Formula  Space group  Theory  Theoretical band gap [eV]
Hf3TiC4  P4/mmm  LDA  0.00